a single Pt adatom on Mo(110)
functional: r²SCAN+rVV10
minimum adatom–Mo distance in the ground-state adsorption geometry: 2.51 angstrom
height above the topmost atom of the clean surface at the most stable adsorption site: 1.89 angstrom
q_Bader at the most stable adsorption site: -0.81 e
absolute Hirshfeld spin moment of the adatom at its most stable site: 0.00 Bohr magnetons